Simulation summary

Formula, Symmetry, Case, Functional, Remark, Result, experimental value
Sr3Ga2O6, I4/mmm, -, hybrid DFT (HSE06), -, maximum directional lattice thermal conductivity κ_lat at room temperature (BTE with HSE06 force constants) 5.62 W/m·K, -
Nb2Si, I4/mcm, -, DFT (r2SCAN), -, density 7.26 g/cm^3; signed distance to the hull of all other phases (positive above) 25 meV per atom; cohesive energy per atom 6.47 eV/atom; electronic DOS g(E_F) 0.60 per eV per atom, -
Pd5Se4, I4/m, -, DFT (r2SCAN), -, density 8.39 g/cm^3; signed distance to the hull of all other phases (positive above) 100 meV per atom; cohesive energy per atom 3.66 eV/atom; electronic DOS g(E_F) 0.54 per eV per atom, -
Mg2Nb2O7, C2/m, (110) surface, DFT (r2SCAN), -, surface energy γ 1.0 J/m², -
alpha-CoI2, P-3m1, (0001) surface, r2SCAN+rVV10, -, IP 6.0 eV, -
HfNbPt6, P63/mmc, -, DFT (r2SCAN), -, net transport spin polarization along the majority-spin direction 0.00 %; min. plasma freq. over all directions 1.88 eV; max. eigenvalue of the ω_p tensor 2.82 eV; resistivity scaling figure of merit ρ_0 × λ 25.5 10⁻¹⁶ Ω m²; resistivity times electron mean free path along the axis where the product is smallest 19.9 10⁻¹⁶ Ω m²; (ρλ)_max (worst axis) 58.0 10⁻¹⁶ Ω m², -
Fe5CoGe6, P2/m, -, DFT (r2SCAN), -, formation energy per atom 0.0 eV/atom, -
CdZnTe2, I-42d, -, r2SCAN+rVV10, -, ε_s 10, -
Fe4Zn, R-3m, (11-20) surface, DFT (r2SCAN), -, surface energy γ 2.1 J/m², -
W2OsB2, Pnnm, -, DFT (r2SCAN), -, B_0 365 GPa, -
V3GeC2, P63/mmc, (0001) surface, DFT (r2SCAN), -, workfunction 5.0 eV, -
FeSiB, Cmcm, -, DFT (r2SCAN), -, width of the energy window where the principal components of Re ε differ in sign 0.40 eV; metric chroma (C*) 2; L* 72; a* 2; b* 0.0; minimum plasma energy over polarizations 3.01 eV, -
MgCdZn2Te4, I-42m, -, r2SCAN+rVV10, -, formation energy per atom -0.6 eV/atom, -
CaNiGe2O6, C2/c, -, r2SCAN+U, -, density 4.79 g/cm^3; signed distance to the hull of all other phases (positive above) 6 meV per atom, -
SrAu3In3, Pmmn, -, DFT (r2SCAN), -, formation energy per atom -0.6 eV/atom, -
FePd4, I4/m, (310) surface, DFT (r2SCAN), -, workfunction 4.7 eV, -
SrAl4O7, C2/c, -, DFT (r2SCAN), -, "lattice thermal conductivity along the most conductive direction at 600 K (BTE, r2SCAN) 5.94 W/m·K", -
Ga2BiAs, I-42d, -, hybrid DFT (HSE06), -, calculated band-gap energy 0.0 eV, -
Hg2GeSe4, I-4, "gap: own, wavelength: 589, thickness: 500", "r2SCAN with independent particles and r2SCANh's gap, where absorption reaches 1 per μm", -, optical absorption edge taken at α = 1 μm⁻¹ 1.37 eV, -
Ba3ZnIn, Pmc2_1, (010) surface, DFT (r2SCAN), -, workfunction 2.2 eV, -
Fe2Zn, P-3m1, -, "r2SCAN+rVV10, for the best-conducting or the mean polarisation", above a zero of ε1 at 5.23 eV that is too damped to count, first plasmon energy E_p (best-conducting or mean polarisation) 15.35 eV, -
KTiIO6, P312, -, hybrid DFT (HSE06), -, ion-clamped dielectric constant 3.13; minimum optical phonon frequency at q = 0 102 cm-1; highest Γ-point phonon frequency including LO–TO splitting 776 cm-1, -
YInTe2, R-3m, (0001) surface, r2SCAN+rVV10, -, surface energy γ 0.3 J/m², -
Zr4CoGa, P4/mcc, -, DFT (r2SCAN), -, net magnetic moment μ 0.0 Bohr magnetons per atom, -
Li9NS3, Pm-3m, -, HSE06+D3, -, calculated band-gap energy 3.5 eV, -
Ba3Dy4O9, R32, -, r2SCAN0, -, formation energy per atom -3.5 eV/atom, -
Ca3Bi2V3O14, P-1, -, "r2SCAN, with independent particles", -, extinction coefficient k of the film at 365 nm 0.13; film RI at 365 nm 2.49, -
Tl2HgSnTe4, I-42m, -, Boltzmann equation in r2SCAN+rVV10, -, proportion of κ_lat due to interband phonon tunnelling at room temperature (r2SCAN with vdW interactions) 22.32 %; max/min LTC anisotropy at room temperature (DFT-r2SCAN + BTE) 1.83; lowest principal lattice thermal conductivity at room temperature from the phonon Boltzmann equation with r2SCAN force constants 0.24 W/m·K; mean fractional phonon linewidth ⟨Γ/ω⟩ at room temperature from vdW-corrected r²SCAN 7.9 %; BTE-calculated mean phonon thermal conductivity κ_ph at room temperature using the r²SCAN functional 0.30 W/m·K, -
bunsenite (NiO), -, -, "HSE06, on the structure from r2SCAN+U", -, ε_∞ (HSE06) 5.11, electronic permittivity 5.7 (298 K)
BeGaAlTe4, I-4, -, DFT (r2SCAN), -, elastic shear modulus 25 GPa; Young modulus 63 GPa, -
MgPd3Sn, Cmcm, -, DFT (r2SCAN), -, √⟨v_F²⟩ 8.75 10⁵ m/s; plasma frequency ω_p along a 6.42 eV; Drude plasma frequency for E ∥ b 4.61 eV; c-axis plasma frequency 7.02 eV, -
Zr4Rh7Ge6, Im-3m, -, r2SCAN with the coupling to phonons, -, "linear specific heat coefficient γ_el (r2SCAN, incl. any SOC correction) 17.33 mJ/(mol K²)", -